N on C's site with added H near the interface of nitrided SiO2 on the polar faces of 4H-SiC, 1.4 Å inside 4H-SiC at interface 1 with nitrided SiO$_{2}$ (Si face, (0001)); HISS (remark: one site in one model; a metastable level in HSE06; its depth differs with its charge; the same calculation in HSE06 missed its lab check); ε(+2/+1) − E$_{VBM}$, 4H-SiC: 3.29 eV; ε(+1/0) − E$_{VBM}$, 4H-SiC: 1.53 eV